Computed values

Ba3Bi2NbO9 (C2/m) | r2SCAN+rVV10 | pressure coefficient of the mean refractive index: 4.94 10⁻³ per GPa | maximum stress-optic coefficient: 31.61 per TPa | maximum acousto-optic figure of merit M_2 for longitudinal waves: 12.55 10⁻¹⁵ s³/kg | maximum Brillouin figure of merit n⁷p²/(ρv): 459 10⁻⁹ m² s/kg
Cd4 S1 Se1 Te2 (I-42m, No. 121) | phonons at Γ and the response to a field (r2SCAN+rVV10) | ε_s (AMSET input): 10.3 | effective PO phonon energy ħω_PO: 25 meV